First-principles data

crystal  functional  remark  energy required to break the bond at T = 0 K [eV]
gas-phase dissociation InMe(tBu) → InMe + tBu  CCSD(T)//ωB97X-D3(BJ)  not checked against measurements  0.69